Q: What does HSE06 give for Ru incorporated on the Hf sublattice (Ru_Hf) in m-HfO₂ (μ_tot(q = +2) = 2 μB, μ_tot(q = +1) = 3 μB) (remark: a lower electronic state was found; from an extrapolated curve; such values missed their lab check)?
A: The relaxation energy (charge +2, from the geometry of charge +1) is 1.20 eV and the Huang Rhys factor (charge +2, from the geometry of charge +1) is 32.

Q: What does r2SCAN on HSE06 geometries give for Fe on Zr's site in monoclinic ZrO2 (space group P21/c) (charge -1, spin 5/2, about C1 symmetry, nucleus: Zr with 7 O at 2.03 to 2.31 Å, 3.83 Å from the atom with the most spin)?
A: The net spin on the atom (in its Voronoi cell) is 0.012 electrons.

Task: estimate the r2SCAN ΔSCF on r2SCAN+rVV10 geometries result for a Cl atom (in Cl2Hf; bonded to Hf) of reacted HfCl4 (split into Cl2Hf (on N and Si) and 2 × Cl (on Si)) on bare (101̄0) face of beta-Si₃N₄ (adsorbed at a surface density of 0.76 × 10¹⁴ per cm²) (remark: its lab check passed, but had no case like this; other products may be lower).
Answer: core-level Cl 2p3/2 binding energy (from the vacuum level of the adsorbate-free surface, calibrated to one measured line) 205.09 eV

Task: estimate the harmonic transition-state theory on optB88-vdW//rev-vdW-DF2 result for the reaction N2H4* → 2 NH2* on Ru(0001) precovered with 9.8 NH per nm² (1.02 nm² cell) (remark: the same calculation in rev-vdW-DF2 missed its lab check on clean surfaces' barriers; the layer rearranges into a higher form than its reference, and a lower one may exist; the barrier may be too high, as the path starts above the reactants' lowest state).
Answer: log10 of the forward rate constant in s⁻¹ (200 °C) 7.6, log10 of the forward rate constant in s⁻¹ (300 °C) 8.4, log10 of the forward rate constant in s⁻¹ (400 °C) 9.0 and log10 of the backward rate constant in s⁻¹ (300 °C, per site at unit coverages) -0.4

Task: estimate the CCSD(T)//ωB97X-D3(BJ) result for the gas-phase dissociation ZnMe(OiPr) → Zn(OiPr) + CH3 (remark: not checked against measurements).
Answer: bond dissociation energy at 0 K 3.28 eV

Task: estimate the rev-vdW-DF2 on r2SCAN+rVV10 geometries result for single molybdenum adatom on suspended monolayer HfSe₂ (1T polytype) without defects (remark: not checked against measurements).
Answer: barrier to pass through the sheet from where it lands 1.71 eV

Q: What does DD-r2SCAN give for Os incorporated on the Si sublattice (Os_Si) in α-quartz SiO₂ (spin state with total moment 3 μB for defect charge -1 and 2 μB for defect charge -2, metastable form of the defect at charge -1) (remark: one vibration describes it poorly; such barriers missed their lab check, and real ones can be far lower)?
A: The classical capture barrier from the configuration-coordinate curves (electron capture at charge -1) is 0.06 eV.

Task: estimate the r2SCAN+rVV10 result for SiMe4 adsorbed on Si(100)-(2×1), with one OH and one H on each dimer, and every OH on the same side of the row (coverage 0.85 per nm², intact) (remark: not checked against measurements).
Answer: adsorption energy (negative if bound) -0.39 eV

Task: estimate the LAK + Boltzmann transport with a constant mean free path result for Lu₄NiGa₁₂ (space group Im3̄m) (structure optimized with r2SCAN) (remark: the same calculation in r2SCAN missed its lab check; the mean Hall coefficient's sign depends on the scattering that is assumed).
Answer: apparent carrier density from the size of the mean Hall coefficient at 295 K 0.811 ×10²² cm⁻³ and Hall mobility at 295 K per nm of mean free path 2.43 cm²/(V s)

Q: What does r2SCAN+rVV10//rev-vdW-DF2 give for Ta(NH)F₅* on the N-terminated ε-TaN(101̄1) surface (remark: the same calculation in rev-vdW-DF2 missed its lab check; some starts fell apart, so it may be short-lived)?
A: The formation energy (against Ta(s), HF(g), NH3(g) and H2(g)) is -10.77 eV.

Q: What does r2SCAN give for a-In-Zn-O (In:Zn = 1:2) containing an F_i defect (at a site where it rests at charge -1 as a fluoride ion, with F bonded to In at 2.23 Å, Zn at 2.32 Å, In at 2.53 Å, In at 2.56 Å, Fermi level at the conduction band minimum, against ½F2) (remark: a learned potential made the glass; not checked against measurements; one site in one model)?
A: The formation energy (charge -1) is -3.07 eV.

Q: What does r2SCAN + Kubo-Greenwood on PBEsol geometries give for randomly placed Si atoms on Hf sites in HfSi (space group Pnma) (6.2 per 100 lattice sites, or 12% of the Hf sites, atoms at rest, averaged over directions) (remark: not checked against measurements; spin-orbit coupling, which is left out, would probably raise it; many defects may have changed form on relaxing; not fully relaxed)?
A: The residual resistivity is 155 μΩ cm and the residual resistivity per defect concentration is 25 μΩ cm per % of sites.

Task: estimate the PBEsol ΔSCF on HSE06 geometries result for an O atom (bonded to 2 Si at 1.59 to 1.67 Å with an angle of 139°; 3.5 Å from the defect's centre; 0.8 Å into the amorphous SiO2 from the Si/SiO2 interface at the channel's lower face) at a Si dangling bond (backed by three Si) (charge -1; 0.4 Å into the Si from the Si/SiO2 interface at the channel's lower face) in a stack of HfO2/SiO2 on Si(001) (remark: atoms' shifts narrowly missed their lab check; one small model of the interface).
Answer: core-level O 1s binding-energy shift (relative to the mean line inside the amorphous SiO2 on the channel's upper face without the defect) -1.12 eV, initial-state part of the O 1s shift (relative to the mean line inside the amorphous SiO2 on the channel's upper face without the defect) -0.49 eV and final-state (screening) part of the O 1s shift (relative to the mean line inside the amorphous SiO2 on the channel's upper face without the defect) -0.63 eV

Task: estimate the scalar-relativistic r2SCAN result for an isolated system of one neutral iridium atom and one neutral gold atom (lowest-energy electronic state found).
Answer: energy of the next electron configuration found above the lowest (0.7 Å apart) 0.25 eV, energy of the next electron configuration found above the lowest (0.8 Å apart) 0.41 eV, energy of the next electron configuration found above the lowest (1 Å apart) 0.55 eV, energy of the next electron configuration found above the lowest (1.3 Å apart) 0.73 eV, energy of the next electron configuration found above the lowest (1.4 Å apart) 0.90 eV and energy of the next electron configuration found above the lowest (1.5 Å apart) 0.85 eV

Q: What does PBEsol give for polar orthorhombic (Pca21) Hf₀.₅Zr₀.₅O₂ with Ce on 6.25% of the cation sites (+1% biaxial strain relative to the polar phase's (001) plane, lowest-energy orientation for this phase, one Hf₁₅Zr₁₅Ce₂O₆₄ SQS cell) (remark: not checked against measurements)?
A: The shortest edge of the pseudocubic cell is 5.032 Å, the middle edge of the pseudocubic cell is 5.112 Å and the longest edge of the pseudocubic cell is 5.313 Å.

Q: What does r2SCAN ΔSCF on r2SCAN+rVV10 geometries give for a surface Al atom (bonded to 8 Ni and 5 Al, and to N of the adsorbate; 2.0 Å below the adsorbate-free surface's top heavy atom) beside reacted NF3 (split into N (on Al and Ni) and 3 × F (on Al)) on bare, unpassivated (110) NiAl (adsorbed at a surface density of 1.08 × 10¹⁴ per cm²) (remark: its lab check passed, but had no case like this; its calibration, in a metal, may not carry over; other products may be lower)?
A: The core-level Al 2p3/2 binding energy (from the Fermi level, calibrated to one measured line) is 72.79 eV.